## Ag3In2I5 in C2/m
PET-MAD-S 1.6 (machine-learned potential) results
remark: without LO-TO splitting
highest-frequency Γ mode without LO–TO splitting: 142 cm^-1

## BaPdAlGa in R3m
PET-MAD-S 1.6 (machine-learned potential) results
mean atomic volume: 25.2 Å³ per atom